Q: What does DFT (r2SCAN) give for F1 H2 Tl3 (space group I4/mmm, no. 139) (in the unit cell of K3H2F)?
A: The mean density of states in a window of roughly ±0.2 eV centred on EF is 0.106 states/eV per atom.